Calculated properties

[EAM (force field)] PtMo2Ta (space group Ama2, No. 40): incompressibility = 245 GPa
[PET-MAD-S 1.6 (machine-learned potential)] NbTiSb (space group I4/mmm, No. 139): minimum optical phonon frequency ω_min at the Γ point (imaginary modes negative) = 87.76 cm-1